zinc-blende indium phosphide (space group F-43m, #216), sodium atom occupying an indium lattice site, charge -2 by r²SCAN => Na displacement from the ideal lattice site 0.00 Å
indium gallium zinc oxide (space group R3m, #160), sodium atom occupying an indium lattice site, ordered model, charge -2 by r²SCAN => Na displacement from the ideal lattice site 0.01 Å